Computed values

formula, symmetry, system, theory, remark, result
WNbS3Te, "Pmm2, orthorhombic", -, DFT-LDA, -, DOS near EF (about ±0.4 eV) 0.490 states/eV per atom
Mg2Au3Ag3Hg, Cm, -, WC, -, DOS near EF (about ±0.4 eV) 0.271 states/eV per atom
Hf3Zr2CN4, I4/mmm, -, DFT (PBEsol), doubtful, DOS near EF (about ±0.4 eV) 0.260 states/eV per atom
PtSnNbS6, "P3m1, trigonal", "substitutional Al on the Pt site, 1 in 4", rVV10, -, DOS near EF (about ±0.4 eV) 0.451 states/eV per atom
Sc2BiS, R-3m, "W substituting for Bi, 1 in 7", r2SCAN+rVV10+SOC, -, DOS near EF (about ±0.4 eV) 0.584 states/eV per atom
Ni8PtSi3, P-1, middle pair, r2SCAN meta-GGA, -, DOS near EF (about ±0.4 eV) 0.679 states/eV per atom
Sc3Ir2Zn, P4/mmm, "neutral Ir-on-Zn antisite, 24-atom cell", r2SCAN+SOC, -, DOS near EF (about ±0.4 eV) 0.382 states/eV per atom
PdTi2N, "R-3m, rhombohedral", -, HSE06 hybrid DFT, "doubtful: the average over energy may be far from the value at the Fermi level itself, and can even change the other way", DOS near EF (about ±0.4 eV) 0.447 states/eV per atom
Pt2VMoSe8, "P2, monoclinic", "neutral Pt vacancy (site 1 of 2), 24-atom cell", rVV10, "doubtful: the average over energy may be far from the value at the Fermi level itself, and can even change the other way", DOS near EF (about ±0.4 eV) 0.420 states/eV per atom
Nb10Ge7, "P-31m, trigonal", -, DFT-LDA, -, DOS near EF (about ±0.4 eV) 0.543 states/eV per atom
MgPtAl5, P4/mmm, "Pb substituting for Al (11-fold site), 1 in 20", HSE06 hybrid DFT, -, DOS near EF (about ±0.4 eV) 0.280 states/eV per atom
TaZr3C2N2, "R-3m, rhombohedral", "neutral Ta vacancy, 32-atom cell", HSE06 hybrid DFT, -, DOS near EF (about ±0.4 eV) 0.206 states/eV per atom
Y6SiAs2Se3, "C2/m, monoclinic", "neutral Se-on-As antisite defect, 36-atom cell", r2SCAN meta-GGA, -, DOS near EF (about ±0.4 eV) 0.291 states/eV per atom
Ga2FeRu4Mg, "P4/mmm, tetragonal", "neutral Mg-on-Ga antisite defect (8-fold site), 32-atom cell", optPBE-vdW, not the ground state, DOS near EF (about ±0.4 eV) 0.848 states/eV per atom; spin polarisation in the vicinity of the Fermi level 7.45 %; net magnetic moment of the simulation cell (spin only) 8.876 μ_B; largest local magnetic moment (spin contribution) 2.236 μ_B
TiCu2Te3, -, 2D sheet, r2SCAN-L, -, DOS near EF (about ±0.4 eV) 0.281 states/eV per atom
CuNiSr2Sb2, "P-6m2, hexagonal", "neutral Sb vacancy (next to 3 Cu), 24-atom cell", TPSS, doubtful, DOS near EF (about ±0.4 eV) 0.420 states/eV per atom